Computed values

We ran HSE06 on r2SCAN geometries on a Ga atom (bonded to 5 O; to 4 O without the defect; 2.77 Å from the defect) at interstitial H (charge -1; as a hydroxyl; nearest metals Ga at 2.2 Å, In at 2.5 Å, Zn at 2.6 Å, Ga at 2.7 Å and Ga at 2.8 Å) in amorphous InGaZnO4 (cooled at 3 K/ps) (remark: such values missed their lab check; a learned potential made the glass; it may ionize in a larger cell; metals trap two of the electrons, and in HSE06 such forms are almost never as stable as charge +1; includes a lasting rearrangement of the glass; the sign means little, as η is near 1) and found that its C_Q(⁷¹Ga) is 21.9 MHz.
We ran DFT (r2SCAN) on a Ga atom (bonded to 4 O; 3.62 Å from the defect) at interstitial H (charge -1; as a hydroxyl; nearest metals Zn at 2.4 Å, In at 2.7 Å, Ga at 2.7 Å, Zn at 2.7 Å and In at 2.8 Å) in amorphous mixed oxide of indium, gallium and zinc in the atomic proportions 1:3:2 (remark: such values missed their lab check; a learned potential made the glass; metals trap two of the electrons, and in HSE06 such forms are almost never as stable as charge +1; includes a lasting rearrangement of the glass) and found that its C_Q(⁷¹Ga) is 10.1 MHz and its EFG asymmetry parameter η is 0.78.
We ran DFT (r2SCAN) on a Ga atom (bonded to 4 O; 3.15 Å from the defect) at interstitial H (charge +1; as a hydroxyl; nearest metals Ga at 2.4 Å, Ga at 2.4 Å, Ga at 2.9 Å, Ga at 3.1 Å and Ga at 3.7 Å) in a-GaZnO (Ga:Zn = 1:1) (remark: such values missed their lab check; a learned potential made the glass) and found that its C_Q(⁷¹Ga) is -13.7 MHz and its EFG asymmetry parameter η is 0.55.
When a Ga atom (bonded to 5 O; to 4 O without the defect; 2.35 Å from the defect) at interstitial H (charge +1; as a hydroxyl; nearest metals Ga at 2.3 Å, Ga at 2.4 Å, Ga at 2.5 Å, Ga at 2.7 Å and Ga at 3.1 Å) in Ga<sub>2</sub>O<sub>3</sub> (amorphous) is calculated with LAK on r2SCAN geometries (remark: such values missed their lab check; a learned potential made the glass), the C_Q(⁷¹Ga) is -7.7 MHz.
When a Ga atom (bonded to 4 O at 1.84 to 1.88 Å) in amorphous mixed oxide of indium, gallium and zinc in the atomic proportions 4:2:3 (defect-free quenched configuration #3) is calculated with r2SCAN with semicore states (remark: such values missed their lab check; a learned potential made the glass), the C_Q(⁷¹Ga) is 19.7 MHz.
We ran LAK on r2SCAN geometries on a Ga atom (bonded to 4 O; 3.90 Å from the defect) at interstitial H (charge -1; as a hydroxyl; nearest metals In at 2.6 Å, In at 2.8 Å, In at 2.9 Å, Ga at 3.0 Å and In at 3.1 Å) in amorphous mixed oxide of indium, gallium and zinc in the atomic proportions 2:2:1 (remark: such values missed their lab check; a learned potential made the glass; the structure isn't a minimum in HSE06; metals trap two of the electrons, and in HSE06 such forms are almost never as stable as charge +1; includes a lasting rearrangement of the glass) and found that its C_Q(⁷¹Ga) is 15.7 MHz.
We ran HSE06 on r2SCAN geometries on a Ga atom (bonded to 4 O at 1.84 to 1.87 Å) in amorphous mixed oxide of indium, gallium and zinc in the atomic proportions 2:1:1 (defect-free quenched configuration #7) (remark: such values missed their lab check; a learned potential made the glass) and found that its C_Q(⁷¹Ga) is 6.2 MHz.
When a Ga atom (bonded to 5 O; 3.52 Å from the defect) at interstitial H (charge +1; as a hydroxyl; nearest metals Ga at 2.4 Å, In at 2.4 Å, Zn at 2.5 Å, Ga at 2.6 Å and Ga at 2.9 Å) in amorphous mixed oxide of indium, gallium and zinc in the atomic proportions 2:3:1 is calculated with LAK on r2SCAN geometries (remark: such values missed their lab check; a learned potential made the glass; the sign means little, as η is near 1), the C_Q(⁷¹Ga) is -8.5 MHz.
We ran HSE06 on r2SCAN geometries on a Ga atom (neighbours O at 1.82, 1.89 and 1.90 Å; H at 1.55 Å; nearest metal Zn at 2.90 Å; 1.55 Å from the defect) at an O vacancy holding one H (charge +1; as H on metal; the missing O was bonded to 2 Ga and 1 Zn; nearest metals Ga at 1.8 Å, Zn at 2.3 Å, Ga at 2.3 Å, Zn at 3.1 Å and Ga at 3.1 Å) in amorphous mixed oxide of indium, gallium and zinc in the atomic proportions 1:3:6 (remark: such values missed their lab check; a learned potential made the glass) and found that its C_Q(⁷¹Ga) is -26.4 MHz and its EFG asymmetry parameter η is 0.37.
When a Ga atom (bonded to 5 O at 1.88 to 2.12 Å) in amorphous In-Ga-Zn oxide (In:Ga:Zn = 1:2:1) (defect-free, quenched sample 1) is calculated with r2SCAN with semicore states (remark: such values missed their lab check; a learned potential made the glass), the C_Q(⁷¹Ga) is 13.7 MHz.
We ran LAK on r2SCAN geometries on a Ga atom (bonded to 4 O at 1.82 to 1.90 Å) in a-InGaO (In:Ga = 2:1) (defect-free quenched configuration #1) (remark: such values missed their lab check; a learned potential made the glass) and found that its C_Q(⁷¹Ga) is 16.2 MHz.
When a Ga atom (bonded to 4 O at 1.83 to 1.88 Å) in a-InGaO (In:Ga = 3:1) (defect-free quenched configuration #4) is calculated with HSE06 on r2SCAN geometries (remark: such values missed their lab check; a learned potential made the glass), the C_Q(⁷¹Ga) is 14.6 MHz.
When a Ga atom (bonded to 4 O; 2.88 Å from the defect) at interstitial H (charge -1; as H on metal; nearest metals Zn at 1.8 Å, In at 1.8 Å, In at 2.8 Å, Ga at 2.9 Å and In at 3.0 Å) in amorphous mixed oxide of indium, gallium and zinc in the atomic proportions 4:1:1 is calculated with LAK on r2SCAN geometries (remark: such values missed their lab check; a learned potential made the glass; usually not the lowest form at this charge), the C_Q(⁷¹Ga) is 14.7 MHz.
We ran LAK on r2SCAN geometries on a Ga atom (bonded to 4 O; 2.92 Å from the defect) at interstitial H (charge -1; as H on metal; nearest metals In at 1.7 Å, Ga at 2.9 Å, In at 3.0 Å, In at 3.4 Å and In at 3.4 Å) in amorphous mixed oxide of indium, gallium and zinc in the atomic proportions 3:1:2 (remark: such values missed their lab check; a learned potential made the glass; usually not the lowest form at this charge; the sign means little, as η is near 1) and found that its C_Q(⁷¹Ga) is -9.6 MHz.
We ran LAK on r2SCAN geometries on a Ga atom (bonded to 4 O; to 5 O without the defect; 2.03 Å from the defect) at an O vacancy holding one H (charge +1; as H on metal; the missing O was bonded to 1 In and 2 Ga; nearest metals Ga at 1.9 Å, Ga at 2.0 Å, In at 2.3 Å, In at 3.3 Å and Ga at 3.5 Å) in amorphous In-Ga oxide (In:Ga = 1:2) (remark: such values missed their lab check; a learned potential made the glass) and found that its C_Q(⁷¹Ga) is -27.6 MHz.
We ran HSE06 on r2SCAN geometries on a Ga atom (bonded to 4 O; 2.87 Å from the defect) at interstitial H (charge +1; as a hydroxyl; nearest metals Ga at 2.4 Å, In at 2.6 Å, Ga at 2.9 Å, In at 3.0 Å and In at 3.2 Å) in a-InGaO (In:Ga = 1:1) (remark: such values missed their lab check; a learned potential made the glass) and found that its C_Q(⁷¹Ga) is 12.3 MHz.
When a Ga atom (bonded to 4 O; 3.32 Å from the defect) at interstitial H (charge +1; as a hydroxyl; nearest metals Ga at 2.4 Å, Zn at 2.4 Å, Ga at 2.6 Å, Ga at 3.1 Å and Ga at 3.2 Å) in a-GaZnO (Ga:Zn = 5:1) is calculated with LAK on r2SCAN geometries (remark: such values missed their lab check; a learned potential made the glass), the C_Q(⁷¹Ga) is -17.6 MHz.
We ran LAK on r2SCAN geometries on a Ga atom (bonded to 5 O; to 4 O without the defect; 3.46 Å from the defect) at interstitial H (charge -1; as a hydroxyl; nearest metals Zn at 2.4 Å, Zn at 2.5 Å, In at 2.6 Å, In at 2.6 Å and In at 2.7 Å) in amorphous mixed oxide of indium, gallium and zinc in the atomic proportions 2:1:3 (remark: such values missed their lab check; a learned potential made the glass; metals trap two of the electrons, and in HSE06 such forms are almost never as stable as charge +1; includes a lasting rearrangement of the glass) and found that its C_Q(⁷¹Ga) is 12.6 MHz.
When a Ga atom (bonded to 5 O at 1.87 to 2.06 Å) in amorphous mixed oxide of indium, gallium and zinc in the atomic proportions 1:4:1 (defect-free quenched configuration #2) is calculated with DFT (r2SCAN) (remark: such values missed their lab check; a learned potential made the glass), the C_Q(⁷¹Ga) is 11.0 MHz and the EFG asymmetry parameter η is 0.71.